When a freestanding sheet of InGaSSe (two monolayers in the same orientation, selenium above sulfur) is calculated with PET-OMat-S+D3(BJ) (machine-learned potential), the bilayer E_bind per unit area is 0.189 J m⁻².